crystal & system & method & remark & Cu–Si bond-stretching stiffness for each of the 4 Si atoms closest to Cu [eV/Å²] & Cu–Si stretching force constant for the 5th to 10th nearest Si atoms [eV/Å²] \\
\hline
Si (silicon) & Cu$_{\mathrm{i}}$, neutral charge state with 1 unpaired electron & r2SCAN meta-GGA & sensitive to a small gap between the defect's levels & 3.2 & 0.7 \\